[HISS] regular Si-Si bond with added NH near the interface of SiO2 on relaxed Si0.25Ge0.75(001), 0.7 Å into the Si0.25Ge0.75 from interface 2 (remark: one site in one model; shallow levels aren't counted; a lower structure may be missing): stable charge state across the Si0.25Ge0.75 band gap = 0.00 e